First-principles data

α-cristobalite SiO2(101) with 4.9 F per nm², ligand transfer F* + CH3COOH → CH3COO* + HF, which hands CH3COO to a top Si atom (originally bonded to 3 O and 1 F), 1.63 nm² cell by HSE06-D3(BJ)//r²SCAN+rVV10 (remark: r2SCAN+rVV10 missed its lab check on barriers) -> activation barrier relative to the adsorbed state 0.98 eV, ETS relative to the separated reactants 0.50 eV, barrier for the reverse step, starting from the adsorbed products 0.52 eV, overall activation barrier including product desorption (maximum energy increase from any state to a subsequent one) 0.98 eV
cubic O₃Y₂, nickel atom occupying an yttrium lattice site, Y sublattice position coordinated by 6 O atoms, mean separation 2.28 Å, total spin magnetization 2 μB (charge state -1), 1 μB (charge state -2), metastable state of the -1 defect by HISS (remark: one vibration describes it poorly; the host also self-traps holes; such values missed their lab check) -> emission linewidth at 0 K for hole capture by the -2 charge state 0.49 eV
zinc-blende GaAs (space group F-43m), O on As's site next to Si on As's site, charge -1, spin 1/2, about C1 symmetry, nucleus: Ga with 4 As at 2.45 to 2.46 Å, 4.05 Å from the atom with the most spin, the lower in isotropic coupling's size of 2 such by DD-PBE0 on HSE06 geometries (remark: this charge is never the stable one; the isotropic part lacks core polarization) -> A_iso(⁶⁹Ga) 107 MHz, b(⁶⁹Ga) (axial hf term, A∥ = a + 2b) 5.26 MHz
the reaction AlH2F* → AlHF* + H* on Al-terminated NiAl(100) by optB88-vdW//rev-vdW-DF2 (remark: this method puts whole depositions too far uphill) -> surface reaction energy ΔE, each adsorbate in its own cell -0.14 eV
t-O₂Zr, aluminum atom occupying a zirconium lattice site by HSE06 (remark: not checked against measurements) -> most positive stable charge 3 e, minimum stable charge q_min -1 e
an N vacancy with added O near the interface of Al2O3 on Al0.25Ga0.75N(0001), 1.5 Å into the Al0.25Ga0.75N from interface 1, the Ga face, (0001), of Al0.25Ga0.75N against Al2O3 by HISS (remark: one site in one model; one charge is only metastable; the same calculation in HSE06 missed its lab check) -> +1/0 CTL relative to the Al₀.₂₅Ga₀.₇₅N VBM 4.73 eV
hydroxylated α-Al₂O₃(0001) surface with 5.1 terminal and 5.1 bridging OH groups per nm², Si atom (in ClH2Si; bonded to 2 H and Cl, and to O of the surface) of reacted SiH2Cl2 (split into ClH3OSi (with OH from the slab, with no bond to the surface) and Cl (on Al)), adsorption density 0.73 nm⁻² by PBEsol ΔSCF on r²SCAN+rVV10 geometries (remark: its lab check passed, but had no case like this; other products may be lower) -> binding energy Eb of the silicon 2p3/2 level with respect to the vacuum level of the surface without adsorbates (calibrated to one measured line) 107.26 eV
bare Ir(111), band of the bend of IrH bonded to 9 Ir (the higher in wavenumber of 2 such; one mode per cell) at the reacting site after the step H2O → OH* + H* (H2O dissociates at a bond to H), 1.0 nm² cell by PBEsol (remark: such values missed their lab check in r2SCAN+rVV10; the product may have lower forms) -> harmonic frequency 521 cm⁻¹
bulk solid phase of CuCl₂ (space group C2/m), etch reaction CuCl2(s) + 2 CH3COOH(g) → Cu(CH3COO)2(g) + 2 HCl(g) by rev-vdW-DF2//r²SCAN+rVV10 (remark: only r2SCAN+rVV10 has a lab check's verdict) -> ΔE_overall per atom removed 1.84 eV
CuInP2S6-type monolayer of CuGaP2S6 in its polar form, the polar form is taken with its dipole pointing up, in an applied vertical field D/ε0, positive upward, atoms held fixed, steps are vacuum above minus below, without the applied field's own drop by PBEsol (remark: not checked against measurements) -> Δφ (D/ε0 = 2 V/nm) 1461.6 mV
SiH3(NMe2) adsorbed on fluorinated MgO(111), with 13.1 bridging F per nm², 1.09 intact molecules per nm² by r²SCAN+rVV10 -> min. nonbonded d(N···Mg), N in adsorbate, Mg in surface 3.58 Å
amorphous In-Ga-Zn oxide (In:Ga:Zn = 4:1:1), In atom (neighbours O at 2.02, 2.03, 2.03 and 2.14 Å; nearest metal In at 3.35 Å; 3.93 Å from the defect) at an O vacancy holding one H (charge 0; as H on metal; the missing O was bonded to 3 In; nearest metals Ga at 2.0 Å, In at 2.3 Å, In at 2.3 Å, In at 2.6 Å and In at 3.7 Å) by r²SCAN (remark: a learned potential made the glass; the structure isn't a minimum in HSE06; it may ionize in a larger cell; this form is never the stable one in HSE06) -> spin-up minus spin-down s-electron count in the atomic PAW sphere 0.004 electrons, l = 1 projected spin population in the atom's PAW augmentation sphere 0.004 electrons, d component of the site-projected spin magnetisation (PAW sphere) 0.001 electrons